Calculated properties

formula	space group	functional	remark	result
hexagonal LiCuSe	No. 194	DFT-r2SCAN	-	second-order elastic constant C13 19.66 GPa; second-order elastic constant C33 40.24 GPa; second-order elastic constant C44 8.20 GPa; Poisson's ratio (Voigt–Reuss–Hill average) 0.358; isotropic aggregate VP 3.788 km s⁻¹; speed of sound (shear waves, polycrystal) 1.780 km s⁻¹
hexagonal LaAuAl	No. 187	optB88-vdW	-	second-order elastic constant C13 52.04 GPa; second-order elastic constant C33 69.40 GPa; second-order elastic constant C44 28.41 GPa; Poisson's ratio (Voigt–Reuss–Hill average) 0.318; isotropic aggregate VP 3.655 km s⁻¹; speed of sound (shear waves, polycrystal) 1.886 km s⁻¹
MnRuP	P-62m	DFT-PBEsol	not the ground state	second-order elastic constant C13 159.1 GPa; second-order elastic constant C33 290.8 GPa; second-order elastic constant C44 108.8 GPa; largest on-site spin moment 3.302 Bohr magnetons; Poisson's ratio (Voigt–Reuss–Hill average) 0.309; isotropic aggregate VP 6.289 km s⁻¹
CoNi7	P-6m2	DFT (LDA)	-	second-order elastic constant C13 162.4 GPa; second-order elastic constant C33 443.6 GPa; second-order elastic constant C44 73.02 GPa; largest on-site spin moment 1.693 Bohr magnetons; magnetocrystalline anisotropy energy (positive for an easy axis) 0.016 meV/atom; magnetocrystalline anisotropy constant K (K > 0 for an easy axis) 0.248 MJ/m³